Simulation summary

- C-type Sc<sub>2</sub>O<sub>3</sub>, gap: HSE06, wavelength: 589, thickness: 500: r2SCAN with independent particles and HSE06's gap, at 589 nm n at 589 nm (for ħω < direct E<sub>g</sub>) 2.01, refractive-index anisotropy Δn at 589 nm (when below the direct energy gap) 0.000
- YSi<sub>3</sub>O [P-3m1, trigonal]: DFT (r2SCAN) calculated E<sub>gap</sub> 0.7 eV